Calculated properties

DFT (LDA) run on Ge7Si (Pmm2), +3% biaxial strain in the (100) plane finished: lowest Γ-point phonon frequency excluding acoustic modes (imaginary reported as negative) = 78.12 1/cm
DFT-PBEsol run on Nb2HfCN2 (Imm2), +2.4% uniaxial strain along [010], other dimensions held finished: N(E) within ~0.2 eV of E_F = 0.336 states/eV per atom, energy difference ΔE with respect to the unstrained lattice = 12.54 meV atom⁻¹, uniaxial stress (+ tensile, − compressive) = 14.82 GPa
DFT (LDA) run on rock-salt cesium hydride finished: calculated minimum direct band gap = 1.724 eV [experimental value: band gap 4.4 eV (at zero pressure)]
DFT-PBEsol run on WMoTe4, sheet, +2% biaxial strain in its plane (remark: doubtful) finished: N(E) within ~0.2 eV of E_F = 0.175 states/eV per atom
AM05 run on FeF2 (P42/mnm) (remark: not the ground state) finished: calculated bandgap energy = 0.00 eV
DFT-r2SCAN run on Ge3SiO8 (C2/m), -2.4% uniaxial strain along [001] finished: average electron effective mass = 0.31 m0
HSE06@PBE run on Al3PAs2 (Imm2) finished: calculated minimum direct band gap = 2.244 eV
rev-vdW-DF2 run on Al6NbTi (C2/m) finished: N(E) within ~0.2 eV of E_F = 0.329 states/eV per atom
rev-vdW-DF2 run on B2NAs (P-6m2) finished: volume = 13.4 Å^3/atom
DFT (LDA) run on MoMnBa2O6 (I4/mmm) (remark: not the ground state; doubtful: it includes the strain energy of another functional's geometry) finished: formation energy from the elements = -2.81 eV per atom
PBE+SOC run on PbSiO3 (Pm-3m), +1.6% biaxial strain in the (111) plane finished: average electron effective mass = 0.26 m0
optB88-vdW run on Mo4S7Se (P3m1) finished: m_h* (harmonic average over directions) = 0.963 m0
DFT-r2SCAN run on HfWSi2 (P-6m2) finished: formation energy from the elements = -0.18 eV per atom
DFT-r2SCAN run on Al4AsSb3 (P-43m) finished: bulk elastic modulus = 60 GPa
PET-OMat-S (machine-learned potential) run on MnZrBa2O6 (P4/mmm) finished: volume = 14.1 Å^3/atom
DFT-PBE run on BAlAsSb (Pmm2) finished: N(E) within ~0.2 eV of E_F = 0.064 states/eV per atom